1. HgAg6Cl8 in Fm-3m: GFN1-xTB (tight binding) volume 22.9 Å³/atom
2. ordered In0.75Al0.25P0.5As0.5 in Fmm2, Amm2 site ordering, fraction of unlike pairs = 50%: PET-OMat-S (machine-learned potential) volume 26.3 Å³/atom